## CaSnTeO6 (11-20) surface [#149], 10.6 Å thick layer
r²SCAN+D3(BJ)-ATM results
valence band maximum below the vacuum level: 7.23 eV

## RbScO2 [I-42d], (110) surface, 4.2 Å film
HISS results
calculated minimum direct band gap: 4.337 eV

## CaSn2O5 [#63]
DD-r²SCANH results
calculated width of the largest electronic gap close to EF: 4.572 eV
calculated occupied-unoccupied gap: 4.572 eV

## Hf3ZrTiN5 [#160], B-for-N substitution (site 2 of 5), 1/20 substitution
DFT-r2SCAN results
substitutional energy: 2.08 eV